| Compound | System | Method | Remark | log10(R_Ru(0001)/R_SiOCH) for uptake at 150 °C | log10(R_Ru(0001)/R_SiOCH) for uptake at 250 °C | log10(R_Ru(0001)/R_SiOCH) for uptake at 350 °C |
|---|---|---|---|---|---|---|
| bare Ru(0001) versus methylated amorphous SiO2 (a model of SiOCH), with 2.8 Si-CH3 and 1.4 OH per nm² | initial uptake of bis(ethylcyclopentadienyl)ruthenium after the inhibitor acetic acid (100 Pa; a full layer wherever it stays), precursor at 10 Pa | transition-state theory on optB88-vdW//r2SCAN+rVV10 (no better than guessing on published processes) | r2SCAN+rVV10 missed its lab check on sticking probabilities; first steps on ideal surfaces, not a film's selectivity; one patch of a glass that a learned potential made; the slab may have a lower form; this approach missed its lab check on selectivity; uptake on Ru(0001) is rough | -17.5 | -15.3 | -13.7 |